At the PBE0-D3(BJ) level, gaseous InCl3 shows a permanent dipole moment of 0.00 D, a HOMO energy level of -9.47 eV, a computed ε_LUMO − ε_HOMO of 6.54 eV, a zero-point vibrational energy (ZPVE) of 8.5 kJ mol⁻¹, a standard molar entropy at 298 K of 336 J/(mol K) and a harmonic wavenumber of the strongest infrared band of 396 cm^-1.
At the ωB97M-V//ωB97X-D3(BJ) level, the gas-phase dissociation Se(vinyl)2⁺ → Se(vinyl)⁺ (rearranged) + C2H3 (remark: not checked against measurements; a ground state's spin is unsure) shows a D(0 K) of 3.67 eV.
At the rev-vdW-DF2 level, Al/Sc-terminated Al3Sc(111) with adsorbed C2H2 shows a change in zero-point energy upon adsorption of 0.07 eV, a net Bader charge of the adsorbate of -1.63 e, a ΔΦ upon adsorption (1 adsorbate per 1.16 nm²) of -0.11 eV and a highest adsorbate normal-mode frequency (harmonic approximation) of 2973 cm^-1.
According to a collision-limit estimate on ωB97M-V//PBE0-D3(BJ), the gas-phase reaction HfF(OMe)3 → Hf(OMe)3 + F (remark: not checked against measurements) has a log10 of the upper limit to the high-pressure-limit rate constant (s⁻¹) at 200 °C of -54.3, a log10 of the upper limit to the high-pressure-limit rate constant (s⁻¹) at 300 °C of -41.4 and a log10 of the upper limit to the high-pressure-limit rate constant (s⁻¹) at 400 °C of -32.4.
According to rev-vdW-DF2//r2SCAN+rVV10, the reaction C2H4(g) → C2H4* (addition to dangling bonds; one C atom bonds to each site) at the two atoms of one dimer (bare Ge and bare Ge) on hydrogen-passivated (2×1) reconstruction of the germanium (001) surface, outside the reaction site (2.56 nm² simulation cell) (remark: not checked against measurements) has a pre-reaction adsorption energy, negative when bound of -0.57 eV and a reaction energy with the separated reactants as the zero of energy, to the product of -1.15 eV.
At the r2SCAN + one-dimensional multiphonon theory with HSE06 coupling level, interstitial Y in diamond cubic Si (Fd-3m) (net spin 1 μB at charge +2 and 2 μB at charge +1) (remark: the spin is unsure; from an extrapolated curve; other routes probably dominate; such values missed their lab check badly, and real capture can be far faster) shows a hole trapping cross-section at 300 K, direct multiphonon mechanism, trap charge +1 before capture of 1.7e-21 cm².
According to DFT-HSE06, Hg on the Ga site in InGaZnO4 (P2/m, #10) (ordered cation arrangement, most stable geometry at each charge q) (remark: the supercell may bias an open shell's anisotropy; not checked against measurements) has a (+1/0) charge transition level above the VBM at -1.5% hydrostatic volume change of 0.413 eV, a (+1/0) charge transition level above the VBM at +1.5% hydrostatic volume change of 0.413 eV, a (+1/0) charge transition level above the VBM at -2% biaxial strain in the (001) plane of 0.453 eV, a (+1/0) charge transition level above the VBM at +2% biaxial strain in the (001) plane of 0.371 eV, a Fermi level above EV at which the stable charge state changes between +1 and 0, at -1% strain under uniaxial stress along [100] of 0.402 eV and a Fermi level above EV at which the stable charge state changes between +1 and 0, at +1% strain under uniaxial stress along [100] of 0.425 eV.
At the DFT-HSE06 level, an O vacancy in alpha-Al2O3 (charge -1, spin 1/2, about C1 symmetry, nucleus: O with 3 Al at 1.78 to 1.87 Å, 4.47 Å from the atom with the most spin) (remark: this charge is never the stable one) shows a principal component of A(¹⁷O) with the smallest absolute value of -87.7 MHz, an intermediate-magnitude principal value of the ¹⁷O hyperfine tensor of -87.9 MHz, a largest-magnitude principal value of the ¹⁷O hyperfine tensor of -110 MHz and a core correction A1c to the ¹⁷O Fermi-contact hyperfine coupling of 4.43 MHz.
At the DFT-HSE06 level, polar orthorhombic (Pca21) ZrO2 with Si on 3.12% of the cation sites (fully relaxed, one Zr31SiO64 special quasirandom structure (SQS), single-domain, x_1 along the long axis and x_3 along P, with P referenced to fluorite) (remark: not checked against measurements) shows a piezoelectric stress coefficient e33 of -1.60 C/m², a piezoelectric stress coefficient e31 of -2.29 C/m², a piezoelectric stress coefficient e32 of -1.84 C/m², a piezoelectric stress coefficient e15 of -0.48 C/m² and a piezoelectric stress coefficient e24 of 0.74 C/m².
At the transition-state theory on HSE06-D3(BJ)//r2SCAN+rVV10 level, the reaction MoO2Cl2 → MoO2Cl* + Cl* on amorphous HfO2 with 6.7 OH per 100 Å² of surface (A = 1.19 nm², P = 10 Pa) (remark: r2SCAN+rVV10 missed its lab check on sticking probabilities; a higher saddle may lie on the way; one patch of a glass that a learned potential made; other bonds change too; the product can fall back, so it assumes a further step that takes 1 s; the saddle may be that of another motion) shows a log10 of the net rate per site in s⁻¹ at 150 °C, ignoring competing reactions of 2.0, a log10 of the net rate per site in s⁻¹ at 250 °C, ignoring competing reactions of 1.7, a log10 of the net rate per site in s⁻¹ at 350 °C, ignoring competing reactions of 1.3 and a log10 of the net rate per site in s⁻¹ at 450 °C, ignoring competing reactions of -0.4.
At the DD-RSH-CAM level, the Mg interstitial in ZnSe shows a Mg–Se nearest-neighbour bond length for charge +2 of 2.47 Å.
At the DFT-r2SCAN level, interstitial C in wurtzite AlN (P63mc) (charge +2) (remark: such values missed their lab check) shows a ΔEB(N 1s) w.r.t. perfect bulk (initial-state approx., 1 atom, 1.2 Å from defect center) of 4.54 eV, an initial-state N 1s core-level binding-energy shift relative to the perfect crystal, averaged over 3 atoms 2.6 Å from the defect center of 0.95 eV, an initial-state N 1s core-level binding-energy shift relative to the perfect crystal, averaged over 6 atoms 3.2 Å from the defect center of 1.11 eV and a ΔEB(N 1s) w.r.t. perfect bulk (initial-state approx., 1 atom, 4.1 Å from defect center) of 1.58 eV.